1. NbReS4 in P-6m2: DFT-LDA enthalpy of formation -0.9 eV/atom
2. CoNiGeSi in No. 31, -1.5% uniaxial strain along [100]: DFT (PBE) volume per atom 13 Å³/atom
3. Ba2SbNbTe6 in No. 164, at 1 GPa: DFT (PBEsol) volume change -3.490 %
4. Al2NP in R3m, -1.5% uniaxial strain along [0001]: DFT (PBE) cell length a 3.493 Å, unit-cell edge length c 17.21 Å, calculated density 2.710 g/cc, mean NN distance 2.032 Å, shortest Al–neighbor distance in the first coordination shell 1.897 Å, longest Al–neighbour distance in the first coordination sphere 2.078 Å
5. trigonal Mg3Sb2, on the lattice of Mg3Bi2: r²SCANh computed electronic band gap 0.9 eV; vs lab value: unstrained Mg3Sb2 (P-3m1): band gap 0.82 eV (0 K)
6. SrCaTi2O6 in R3m: MACE-MPA-0 (machine-learned potential) enthalpy of formation -3.3 eV/atom
7. Ag2GaAlTe4 in No. 82: DFT (PBE) volume per atom 31 Å³/atom
8. Co7Si4 in No. 187, spins alternating (11-20) planes: DFT (PBE) calculated density 6.989 g/cc, mean NN distance 2.289 Å